At the r²SCAN+D3(BJ) level, NbSnTe2SSe (Pm) shows a cell parameter a of 6.461 Å, a cell parameter along the b axis of 3.668 Å, a lattice constant c of 6.941 Å, a density of 5.839 g/cm³, a mean distance to the closest neighbouring atom of 2.621 Å and a ⟨d_NN⟩ for S of 2.368 Å.
At the r2SCAN level, a substitutional Ga impurity at the Zn site (Ga_Zn) in BaIrNiZn (R3m) (1 out of 8) shows a cell parameter a of 4.278 Å, a lattice constant c of 16.58 Å, an average of the 6 shortest interatomic distances from the doping site of 2.532 Å and a per-atom volume change ΔV/V_0 of 0.332 %.
According to r2SCAN, a substitutional Hf impurity at the Nb site (Hf_Nb) in L10 NbIr (1 out of 16) has a cell parameter a of 2.874 Å, a lattice constant c of 3.857 Å, an average of the 12 shortest interatomic distances from the doping site of 2.867 Å and a per-atom volume change ΔV/V_0 of 0.571 %.
According to r2SCAN, a substitutional I impurity at the Te site (I_Te) (5-fold site) in Ba2SnTe3 (P-1) (1 out of 18) has a cell parameter a of 6.986 Å, a cell parameter along the b axis of 8.419 Å, a lattice constant c of 9.716 Å and a per-atom volume change ΔV/V_0 of 0.042 %.
At the HSE06 level, a substitutional Ti impurity at the Hf site (Ti_Hf) (site 1 of 2) in ordered Hf0.75Zr0.25O2 (C2/m) (1 out of 12) shows a cell parameter a of 9.649 Å, a cell parameter along the b axis of 6.427 Å, a lattice constant c of 4.827 Å, an average of the 6 shortest interatomic distances from the doping site of 1.986 Å and a per-atom volume change ΔV/V_0 of -1.196 %.
According to r2SCAN, Na4CdAs2 (R-3m) has a cell parameter a of 5.108 Å and a lattice constant c of 26.28 Å.
According to r2SCAN, Ge substituting for P in Zn2MnPN4 (Fmm2) (1 in 4) has a cell parameter a of 6.347 Å, a cell parameter along the b axis of 6.322 Å, a lattice constant c of 8.643 Å, an average of the 4 shortest interatomic distances from the doping site of 1.853 Å and a per-atom volume change ΔV/V_0 of 1.487 %.
According to r2SCAN, Sc5Ti3N8 (R-3m) has a cell parameter a of 6.193 Å and a lattice constant c of 15.23 Å.
At the r²SCAN+D3(BJ) level, a substitutional As impurity at the Se site (As_Se) (site 7 of 10) in ZrSnPt3Se10 (P3m1) (1 out of 30) shows a cell parameter a of 3.766 Å, a lattice constant c of 27.61 Å, an average of the 3 shortest interatomic distances from the doping site of 2.492 Å and a per-atom volume change ΔV/V_0 of -1.042 %.
At the HSE06 level, Ba4Bi2S (C2/m) shows a cell parameter a of 14.19 Å, a cell parameter along the b axis of 4.840 Å, a lattice constant c of 9.408 Å, a density of 5.732 g/cm³, a mean distance to the closest neighbouring atom of 3.301 Å and a lattice angle β of the conventional cell of 116.3 deg.
At the r2SCAN level, Li2YBiTe4 (P2/m) shows a cell parameter a of 7.535 Å, a cell parameter along the b axis of 4.375 Å and a lattice constant c of 7.614 Å.
According to PBEsol, Fe substituting for In (site 2 of 2) in InSb-IV (Cmcm) (1 in 12) has a cell parameter a of 5.964 Å, a cell parameter along the b axis of 6.182 Å, a lattice constant c of 17.23 Å, an average of the 8 shortest interatomic distances from the doping site of 3.055 Å and a per-atom volume change ΔV/V_0 of -2.814 %.
At the PBEsol level, a (001) film of TiNiAl2 (about 12 Å thick (on the ordered crystal's own axes)) shows a cell parameter a of 3.951 Å, a cell parameter along the b axis of 9.227 Å, a mean distance to the closest neighbouring atom of 2.412 Å and a distance between the outermost atomic planes of 11.82 Å.
At the PBEsol level, a (0001) film of Sc4Pd2Ag (about 15 Å thick (on the ordered crystal's own axes)) shows a cell parameter a of 4.639 Å, a mean distance to the closest neighbouring atom of 2.774 Å and a distance between the outermost atomic planes of 13.06 Å.
At the r2SCAN level, Cl substituting for Br (5-fold site) in K2NiBr5 (P4/mmm) (1 in 20) (remark: doubtful) shows a cell parameter a of 7.120 Å and a lattice constant c of 5.033 Å.
At the r2SCAN level, Si substituting for Ge in YAlGeO5 (Pbam) (1 in 4) shows a cell parameter a of 7.204 Å, a cell parameter along the b axis of 8.302 Å, a lattice constant c of 5.584 Å, an average of the 5 shortest interatomic distances from the doping site of 1.751 Å and a per-atom volume change ΔV/V_0 of -1.402 %.
At the r2SCAN level, a substitutional Si impurity at the Se site (Si_Se) in NaCl-type SnSe (1 out of 16) shows a cell parameter a of 5.979 Å, an average of the 6 shortest interatomic distances from the doping site of 2.829 Å and a per-atom volume change ΔV/V_0 of -2.142 %.
At the r2SCAN level, Mg2SiSe4 (Fd-3m) shows a cell parameter a of 10.74 Å, a density of 4.212 g/cm³, a mean distance to the closest neighbouring atom of 2.421 Å and an average distance between Si and its 4 nearest neighbours of 2.312 Å.
At the PBEsol level, Ga substituting for Si (site 1 of 3) in TiCo6Si6 (P-31m) (1 in 18) shows a cell parameter a of 4.811 Å, a lattice constant c of 7.432 Å, an average of the 6 shortest interatomic distances from the doping site of 2.372 Å and a per-atom volume change ΔV/V_0 of 0.598 %.
At the r2SCAN level, Br substituting for I in KICl2 (R-3m) (1 in 7) shows a cell parameter a of 4.986 Å, a lattice constant c of 23.14 Å, an average of the 2 shortest interatomic distances from the doping site of 2.413 Å and a per-atom volume change ΔV/V_0 of -0.712 %.
At the r2SCAN level, Pb substituting for In in Ag6InAl (R-3) (1 in 4) shows a cell parameter a of 7.746 Å, a lattice constant c of 8.520 Å, an average of the 12 shortest interatomic distances from the doping site of 3.049 Å and a per-atom volume change ΔV/V_0 of 1.070 %.
At the PBEsol level, a substitutional vanadium impurity at the Cr site (site 1 of 2) in SrCr4Se8 (R-3m) (1 out of 8) shows a cell parameter a of 7.034 Å, a lattice constant c of 21.94 Å, an average of the 6 shortest interatomic distances from the doping site of 2.478 Å and a per-atom volume change ΔV/V_0 of -0.344 %.
At the r2SCAN level, HfPd14Ag (P4/mmm) shows a cell parameter a of 5.581 Å and a lattice constant c of 7.850 Å.
According to r2SCAN, MgNi5P2 (Immm) has a cell parameter a of 3.451 Å, a cell parameter along the b axis of 6.379 Å, a lattice constant c of 8.788 Å, a density of 6.519 g/cm³, a mean distance to the closest neighbouring atom of 2.230 Å and an average distance between P and its 7 nearest neighbours of 2.237 Å.